Computed values

- NH2 adsorbed on Ru(10-15) precovered with 0.6 cymene per nm², 1.69 nm² cell, cymene: p-cymene: optB88-vdW//rev-vdW-DF2 (remark: the same calculation in rev-vdW-DF2 missed its lab check on clean surfaces; the search may have missed a lower arrangement of the layer) reaction energy of formation from gaseous NH₃ and gaseous H₂ -1.25 eV
- InAlP2 (P-4m2) with Si on 12.5% of the In sites (1.4×10²¹ cm⁻³), ordered alloy, periodic array of neutral dopants, at the undoped r2SCAN lattice, no spin-orbit coupling: LAK on r²SCAN geometries (remark: not checked against measurements; the sampled k-points may miss some valleys) height of the Fermi level above the conduction band bottom in the undoped crystal with the same free-electron density and a uniform neutralising background 0.355 eV
- cubic diamond (carbon), Al_{C}–Mg_{C} pair, charge 0, spin 1/2, about Cs symmetry, nucleus: C with 4 C at 1.53 to 1.55 Å, 2.43 Å from the atom with the most spin, mean of 2 alike: HSE ¹³C isotropic hyperfine parameter a_iso 10.6 MHz, ¹³C anisotropic hyperfine parameter b (A∥ = a + 2b) 2.72 MHz, spin density integrated over the atom's Voronoi cell 0.019 electrons, l = 0 projected spin population in the atom's PAW sphere 0.002 electrons, integrated p spin density inside the atomic PAW sphere 0.013 electrons
- non-crystalline Ga-Zn oxide of metal composition Ga:Zn = 2:1, O atom (bonded to 3 Ga; 2.82 Å from the defect) at an O vacancy holding one H (charge +1; as H on metal; the missing O was bonded to 2 Ga and 1 Zn; nearest metals Ga at 1.6 Å, Zn at 2.4 Å, Ga at 2.4 Å, Ga at 3.1 Å and Ga at 3.1 Å): LAK on r²SCAN geometries (remark: such values missed their lab check; a learned potential made the glass) ¹⁷O quadrupolar coupling constant C_Q 5.35 MHz
- RuAl (ruthenium aluminide) (space group Pm-3m, No. 221), pair of substitutional copper (replacing ruthenium) and interstitial carbon atoms, CsCl type structure, 108-site supercell, 3.73 Å apart, sharing 1 host neighbour, C beside 2 Al and 4 Ru: r²SCAN minimum C-Al distance 1.92 Å
- ferroelectric lithium tantalate (space group R3c, No. 161), Feᵢ, in the growth that favours it most, with chemical potentials relative to the elements of 0 eV for Fe: r²SCAN with HSE06 band edges (remark: a lower state may be missing; an unsure finite-size correction; not checked against measurements) E_form at the VBM (q = +6) -11.80 eV
- GaAs (gallium(III) arsenide), Ptᵢ, charge +1, spin 1/2, about C1 symmetry, nucleus: As with 1 Pt at 2.36 Å and 3 Ga at 2.44 to 2.75 Å, with the most spin: PBEsol on HSE06 geometries quadrupole coupling constant e²qQ/h of ⁷⁵As 48.7 MHz, spin density integrated over the atom's Voronoi cell 0.295 electrons
- Zn₄SeS₃ (space group P-43m, No. 215), Pd_{Zn}, an ordered alloy: G₀W₀@r²SCAN + r²SCAN relaxation energies (remark: less sure for a partly filled d or f shell; the host's gap may be too narrow; not converged with the cell's size; not checked against measurements) (-/2-) thermodynamic transition level above the valence band edge 2.98 eV
- Rh in place of one Si atom 1.6 Å below the Ni/Si-terminated NiSi(010) surface, axes b < a < c: rev-vdW-DF2 (remark: this method missed its lab check on pure metals; a host atom moved far off its site) substitutional formation energy E_form (Rh supplied by solid rhodium, Si removed to solid silicon) 0.68 eV, energy of the impurity at this site relative to the same kind of site 5.0 Å deep (negative means more stable here) -1.24 eV
- the gas-phase dissociative electron attachment e⁻ + AsMe2(NiPr2) → AsMe2⁻ + NiPr2: ωB97M-V//ωB97X-D3(BJ) (remark: not checked against measurements) thermodynamic threshold (T = 0 K) 1.72 eV
- rhombohedral yttrium oxyfluoride, Auᵢ: HSE (remark: a lower state may be missing; spin-orbit coupling matters here, and is left out; less sure for a partly filled d or f shell; a charge may not be stable; the carriers may be the host's own; the host's gap may be too narrow; this method missed its lab check) (4+/3+) thermodynamic transition level above the valence band edge 0.29 eV, (4+/3+) thermodynamic transition level below the conduction band edge 6.35 eV
- BAs (space group F-43m) doped with Mg to 2.3×10²¹ cm⁻³ (6.25% substitution of B), periodic array of neutral dopants, at the undoped r2SCAN lattice, no spin-orbit coupling: HSE06 on r²SCAN geometries (remark: this method missed its lab check) theoretical ΔEg on doping (host-like band edges) -0.348 eV
- the reaction OH* → H* + O* on Ru/Si-terminated CsCl-type RuSi(110) precovered with 13.4 O per nm², 0.97 nm² cell: harmonic transition-state theory on RPBE//rev-vdW-DF2 (remark: the surface itself rearranges; the layer rearranges into a lower form than its reference; the layer has a lower arrangement that the search missed; the barrier may be too high, as the path starts above the reactants' lowest state; counts from the reactant's rearranged layer; the top may be too high, as its layer is in a higher form than the reactant's; may include a further rebuilding of the surface) 200 °C forward rate constant, log10(k/s⁻¹) -7.2, 300 °C forward rate constant, log10(k/s⁻¹) -3.8, 400 °C forward rate constant, log10(k/s⁻¹) -1.4
- a Si dangling bond (backed by two Si and one Ge) near the interface of SiO2 on Si0.5Ge0.5(001) strained to Si, 0.8 Å into the Si0.5Ge0.5 from interface 2, total charge 0, reaction: Si• + NH3 → Si-NH2 + H: HSE (remark: one path at one site in one model; the bonds that change differ from those named; the released atom ends up bonded, not free; not checked against measurements) EIS relative to neutral DB + NH₃(g) -0.20 eV, saddle-point energy relative to the neutral dangling bond and NH₃ at infinite separation 1.54 eV, final-state energy, EFS, with the bare neutral dangling bond and NH₃ in the gas phase as the energy zero 0.64 eV
- non-crystalline Ga-Zn oxide of metal composition Ga:Zn = 1:5, O atom (neighbours Zn at 1.90 Å (which has 4 O), Zn at 1.94 Å (4 O), Zn at 1.95 Å (4 O), Zn at 1.99 Å (4 O)), defect-free, quenched sample 7: r²SCAN (remark: not checked against measurements; a learned potential made the glass) initial-state O 1s core-level binding energy shift relative to the O average in the defect-free film -0.50 eV
- substitutional Y on the Mo site with an adjacent H adatom in freestanding single-layer 2H-MoS₂: HSE (remark: a charge is only barely stable) upper end of the range of stable charges 1 e, smallest stable q (signed) -2 e
- TaSi₂ (tantalum disilicide) (space group P6₂22, No. 180), Ir in solid solution, rich limits set by the pure elements or spontaneous vacancies, ignoring other compounds: RPBE on r²SCAN geometries (remark: not checked against measurements) equilibrium activation energy for diffusion by the interstitial mechanism, relative to its most stable site (Ta-rich limit) 4.25 eV, equilibrium activation energy for diffusion by the interstitial mechanism, relative to its most stable site (Si-rich limit) 4.44 eV
- adsorbed MoOI₂ on the Mo–Si-terminated t-MoSi₂(110) surface (t = tetragonal): RPBE//rev-vdW-DF2 (remark: the same calculation in rev-vdW-DF2 missed its lab check) E_ads (negative if bound) -3.31 eV, reaction energy to form it from solid molybdenum and gaseous HI, H₂O and H₂ -2.88 eV
- amorphous In₂O₃, In atom (bonded to 4 O at 1.99 to 2.15 Å), defect-free, quenched sample 7: r²SCAN with semicore states (remark: such values missed their lab check, which had only other elements; a learned potential made the glass) ¹¹⁵In NQCC (C_Q) 323 MHz
- amorphous indium gallium zinc oxide with an atomic ratio of In:Ga:Zn = 2:1:3, O atom (bonded to 2 In and 2 Zn at 2.01 to 2.13 Å), defect-free, quenched sample 7: r²SCAN with semicore states (remark: such values missed their lab check; a learned potential made the glass; the sign means little, as η is near 1) ¹⁷O quadrupolar coupling constant C_Q -0.90 MHz
- CuInP₂S₆-type monolayer of AgLaP₂S₆, relaxed from a polar start, dipole pointing down: GGA-PBEsol (remark: not checked against measurements) lattice parameter 6.322 Å, distance between the top and bottom atomic planes 3.33 Å, OOP 2D polarization (positive when pointing up) -2.54 pC/m, ΔV (vacuum above minus vacuum below) -0.287 V
- Rh (rhodium metal) (space group Fm-3m, No. 225), Y_{Rh}: PBEsol on r²SCAN geometries (remark: not checked against measurements) dissolution energy of Y, referenced to bulk Y -0.74 eV
- a-WO₃, reaction W-O + H2S → W-SH + H-O of one molecule with one W-O bond, at one 1.81 Å bond picked as typical, with the attacked W bonded to 4 O, and the leaving O to 2 W at an angle of 124° to the bond: r²SCAN+rVV10 (remark: barely checked against measurements; a learned potential made the glass; its cells are open ones, with large voids; probably about 0.2 eV too low, to judge by coupled cluster on molecules; the search is unsure in glasses with a metal; the attacked bond doesn't fully break) ETS (vs. free gas + empty glass) 0.69 eV, reaction barrier measured from the molecule's most stable state beside the bond 1.21 eV
- aqueous cleavage of the Ga-O bond of Ga(OH)2(H2O)-OIn(OH)2(H2O) (a cluster model of an oxide of In, Ga, Zn or Sn, such as IGZO or ITO) by HF2⁻, 3 further explicit waters, etchant at 1 mol/L, a path on which the metal first binds the new group: r²SCAN-D4/SMD//B3LYP-D4 (remark: this method missed its lab check; includes the metal's uptake of water; the metal may hold too few waters; forms with a further bridge, which can be much lower, were left out) G(first intermediate) − G(separated reactants) at 25 °C (intermediate with the bond intact and a new non-water group on the metal) -72.0 kJ/mol, free energy of the second transition state (formation of the Ga–F bond) relative to the isolated reactants at 25 °C -57.1 kJ/mol, Gibbs free energy of the second intermediate (bond intact, new non-water ligand on the metal) relative to the separated reactants at 25 °C -82.7 kJ/mol, Gibbs energy ΔG of the post-reactive complex relative to the reactants at infinite separation (25 °C) -60.2 kJ/mol